Computed values

| Crystal | Case | Functional | Remark | Core-level Si 2p3/2 binding-energy shift (relative to Si bonded to 3 H and N in gaseous SiH3(NMe2)) [eV] | Initial-state part of the Si 2p3/2 shift (relative to Si bonded to 3 H and N in gaseous SiH3(NMe2)) [eV] | Final-state (screening) part of the Si 2p3/2 shift (relative to Si bonded to 3 H and N in gaseous SiH3(NMe2)) [eV] |
|---|---|---|---|---|---|---|
| clean MgO(100) surface | Si atom (bonded to 3 H and N, and to O of the surface) of intact adsorbed SiH3(NMe2), adsorbed at a surface density of 0.71 × 10¹⁴ per cm² | r²SCAN ΔSCF on r²SCAN+rVV10 geometries | not checked against measurements | -1.36 | -0.01 | -1.35 |